Crystal & System & Method & Remark & Joint adsorption energy of both molecules prior to reaction, with negative values for bound states [eV] & Energy change of reaction, separated reactants to products after desorption [eV] & Reaction energy before product desorption, relative to the separated reactants [eV] & Energy change on desorption of both gaseous products [eV] \\
\hline
amorphous SiO2 with an OH coverage of 4.1 nm⁻² & etch step (*O)SiF3 + HF(g) + H2O(g) → *OH + H2O(g) + SiF4(g) (HF breaking the last Si-O back bond, with H2O as the proton's relay; once the site has reacted with 2 HF), starting geometry around one Si atom: Si-F bonds of 1.56, 1.57 and 1.57 Å, Si-O bond of 1.60 Å, in a cell of 1.45 nm² & HSE06-D3(BJ)//r2SCAN+rVV10 & not checked against measurements; one patch of a glass that a learned potential made; one site of one small amorphous model; the surface is metastable, as it has a lower form & -1.09 & -0.16 & -0.76 & 0.60 \\